Cs2PdF3Cl (Amm2) was studied in PET-MAD-S 1.6 (machine-learned potential), where its formation energy equals -2.21 eV per atom.
Within PBEsol, SrScAgTe$_{3}$ (#63) is found to have a compression modulus of 44 GPa.
Within HSE06, Cr4AlN3 (P63/mmc) is found to have a magnetic moment of 1.41 μB/atom.
Within CAM-B3LYP, Cs2LiCrH6 (P-3m1) (on the lattice of Rb2LiCrH6) is found to have a calculated VBM–CBM gap of 8.10 eV.
Within PET-OMat-S (machine-learned potential), BeZrIrAl (#111) is found to have a volume of 15.3 Å³ per atom.
Within rVV10, BaBi$_{4}$O$_{6}$Br$_{2}$ (#139) is found to have an electronic density of states near the Fermi level (within about 0.4 eV) of 0.213 states/eV per atom, a modulus of rigidity (Hill average) of 24.84 GPa, a Young's modulus (Voigt–Reuss–Hill average) of 63.08 GPa, an elastic modulus C$_{11}$ of 108.2 GPa, an elastic modulus C$_{12}$ of 61.15 GPa and an elastic modulus C$_{13}$ of 24.51 GPa.
La2WO6 (Pmn21) (-0.75% biaxial strain in the (001) plane) was studied in HSE06, where its calculated smallest direct gap equals 4.371 eV and its hole conductivity effective mass (directional harmonic mean) equals 2.505 m0.
MgPtNiIn (#216) ([111] axis strained uniaxially by -1%) was studied in vdW-DF3-opt2, where its electronic density of states near the Fermi level (within about 0.2 eV) equals 0.504 states/eV per atom, its ⟨v$_{F}$⟩ equals 6.807 10⁵ m/s, its strain energy E$_{s}$ equals 0.984 meV/atom and its σ (uniaxial, tension positive) equals -1.903 GPa.
Within PBEsol, Lu$_{4}$SbSe$_{3}$ (#139) is found to have a lowest zone-center optical phonon frequency (negative if imaginary) of 39.22 cm⁻¹.
Ru$_{3}$CoCu$_{6}$Al$_{2}$ (#8) was studied in HSE03, where its magnetic moment equals 0.32 μB/atom.
Pd3In (Pm-3m) (+3.6% biaxial strain in the (110) plane, other dimensions held) was studied in PET-OMAD-S (machine-learned potential), where its strain energy E$_{s}$ equals 39.82 meV/atom and its mean biaxial stress (tension positive) equals 10.28 GPa.
Ag3SO4F (P-43m) (-3.6% biaxial strain in the (001) plane) was studied in HSE06, where its volume equals 14.1 Å³ per atom.
Within mBJ, ScAgCr$_{2}$O$_{8}$ (#119) (pressure: 12 GPa) is found to have a m$_{e}$* of 1.71 m0.
Within rMS-RPBEl, BaPd2O3 (Cmmm) (remark: doubtful: it includes the strain energy of another functional's geometry) is found to have a formation energy of -1.01 eV per atom.
Ti3S4Te2 (P-3m1) was studied in MS-PBEl (remark: doubtful: it includes the strain energy of another functional's geometry), where its formation energy equals -1.12 eV per atom.
Ba$_{2}$Al$_{2}$O$_{5}$ (#123) (pressure: 20 GPa) was studied in PBEsol, where its elastic modulus C$_{33}$ equals 351.7 GPa, its elastic modulus C$_{44}$ equals 113.9 GPa, its Poisson's ratio (Hill) equals 0.292, its speed of sound (longitudinal, polycrystalline) equals 7.532 km s⁻¹, its v$_{t}$ (polycrystal) equals 4.083 km s⁻¹ and its elastic Debye temperature θ$_{D}$ equals 596.9 K.
Al$_{2}$SSe$_{2}$ (#164) was studied in r2SCAN+D3(BJ), where its volume equals 20.5 Å³ per atom.
manganese monoboride (MnB) (#63) (+1% biaxial strain parallel to (001)) was studied in PBEsol, where its calculated VBM–CBM gap equals 0.00 eV. In the lab, unstrained MnB (Pnma) shows a band gap of 0 eV (a metal, no gap).
Cd$_{4}$GeSiO$_{8}$ (#10) (+2.4% biaxial strain parallel to (010)) was studied in GW (G₀W₀@PBE), where its calculated smallest direct gap equals 1.343 eV.
Ti$_{2}$Co$_{3}$Si (#194) was studied in HSE06, where its volume equals 11.9 Å³ per atom.
Within rVV10, C$_{10}$H$_{24}$N$_{2}$NiO$_{6}$ (#5) (pressure: 3 GPa) is found to have a largest atomic spin magnetic moment of 1.589 μ_B.
Within optB86b-vdW, TiGe2 (Pnma) (remark: doubtful: the cells may differ in a second way, such as a distortion that only some of them made, so their differences needn't come from the stated change) is found to have an electronic density of states near the Fermi level (within about 0.4 eV) of 0.368 states/eV per atom.
Within GW (G₀W₀@HSE06), BaCdAsF (#129) ([001] axis strained uniaxially by +0.75%) is found to have a calculated smallest direct gap of 1.984 eV.
Within PET-MAD-S 1.6 (machine-learned potential), CsZnBi (#129) (remark: without LO-TO splitting) is found to have a top zone-centre optical mode of 150 cm⁻¹.